{"compound": "Cs2PdSb2", "space_group": "Cmcm", "method": "r2SCAN+rVV10", "volumetric mass density [g/cc]": 5.32, "ΔE vs. competing phases [meV per atom]": -40, "cohesive energy [eV/atom]": 2.94}